crystal & symmetry & case & functional & remark & quadrupole coupling eQVzz/h of ¹⁷O [MHz] \\
\hline
β-Ga$_{2}$O$_{3}$ & C2/m & iron-carbon pair (Fe$_\text{Ga}$–C$_\text{O}$), charge +3, spin 2, on the Ga site with 6 O at a mean 2.00 Å and the O site with 3 Ga at a mean 1.87 Å, about Cs symmetry, nucleus: O with 3 Ga at 1.93 to 2.03 Å and 1 Fe at 1.97 Å, 1.97 Å from the atom with the most spin, mean of 2 alike & r2SCAN on HSE06 geometries & the sign means little, as η is near 1 & -1.51 \\